Calculated properties

According to GGA-PBE, Hf4C3N (space group #221) (remark: doubtful) has a HfC–HfN mixing energy (Fm-3m endmembers as reference) of -57.11 meV atom⁻¹.